Calculated properties

gas-phase reaction W(NtBu)2H2 → W(NtBu)2H + H
functional: PBE0-D3(BJ)
W-H distance to the leaving ligand in the reactant: 1.733 Å
total Wiberg-Mayer bond order to the leaving ligand: 0.78
relaxed force constant of the bond that breaks: 213 N/m
Bader charge on the leaving ligand in the reactant: -0.43 e
electronic dissociation energy to unrelaxed fragments: 348 kJ/mol

the gas-phase reaction WCp2H2 → WCp2H + H
functional: PBE0-D3(BJ)
W-H distance to the leaving ligand in the reactant: 1.693 Å
total Wiberg-Mayer bond order to the leaving ligand: 0.76
relaxed force constant of the bond that breaks: 229 N/m
Bader charge on the leaving ligand in the reactant: -0.31 e
electronic dissociation energy to unrelaxed fragments: 328 kJ/mol

the gas-phase reaction WH6 → WH5 + H
functional: PBE0-D3(BJ)
W-H distance to the leaving ligand in the reactant: 1.700 Å
total Wiberg-Mayer bond order to the leaving ligand: 0.92
relaxed force constant of the bond that breaks: 234 N/m
Bader charge on the leaving ligand in the reactant: -0.37 e
electronic dissociation energy to unrelaxed fragments: 319 kJ/mol